DFT results

According to r2SCAN+U, YbCu2Mo3O12 (space group P21/m) has an unscreened Drude plasma energy of 0.26 eV, a minimum unscreened ħω_p over polarizations of 0.15 eV, a lowest plasmon energy of 11.73 eV, a fraction of incident sunlight absorbed by an opaque specimen of 84 %, a luminous transmittance of a 10 nm thick film of 87 % and a hyperbolic window width of 0.00 eV.
According to DFT (r2SCAN), orthorhombic Ga$_4$Y (space group Imma, no. 74) (remark: metallic, and in good metals electrons carry most of the heat) has a Pugh's ductility index (B/G) of 2.16, a P-wave velocity V$_P$ of 4.32 km s⁻¹, a shear wave velocity of 2.31 km s⁻¹, a Debye velocity of 2.58 km s⁻¹, a θ$_{Debye}$ of 289 K and a minimum phonon thermal conductivity of 0.71 W/m·K.
According to DFT (r2SCAN), tetragonal Sn$_4$CuPd$_3$Ba$_2$ (space group P-4m2, no. 115) has a volumetric mass density of 7.73 g/cm^3.
According to DFT (r2SCAN), tetragonal YBiP$_2$O$_8$ (space group I-4m2, no. 119) has a Pugh's ductility index (B/G) of 2.82, a P-wave velocity V$_P$ of 6.15 km s⁻¹, a shear wave velocity of 3.02 km s⁻¹, a Debye velocity of 3.39 km s⁻¹, a θ$_{Debye}$ of 434 K and a minimum phonon thermal conductivity of 1.3 W/m·K.